| Compound | Space group | Method | Result |
|---|---|---|---|
| orthorhombic ZnNi$_3$La$_3$ | Cmcm, No. 63 | DFT (r2SCAN) | energy width ΔE of the hyperbolic window 0.00 eV; absorptive part ε$_2$ of the interband dielectric function averaged from 800 to 2500 nm 45 |
| tetragonal TiPaCr$_2$O$_8$ | I$\bar{4}$m2, No. 119 | r2SCAN+U | hole effective mass in the ab plane 3.6 m0; hole effective mass along [001] 3.9 m0 |